rVV10 run on triclinic C₁₂H₃₆Cl₁₂O₆S₆Tc₃ (P1̄, triclinic), at p = 3 GPa (remark: doubtful) finished: hole effective mass (harmonic mean over directions) = 4.879 m_e
r2SCAN run on cubic I₆K₂PbSr (Fm3̄m, cubic) (remark: doubtful) finished: hole effective mass (harmonic mean over directions) = 0.939 m_e
r²SCAN+D3(BJ) run on C3HClS3 (P21/c) finished: hole effective mass (harmonic mean over directions) = 2.625 m_e
r²SCAN+rVV10 run on RuFeP4 (P2/m), -1% biaxial strain in the (001) plane finished: hole effective mass (harmonic mean over directions) = 0.355 m_e, strain-induced change in total energy = 4.306 meV/atom, average in-plane stress (tensile positive) = -5.079 GPa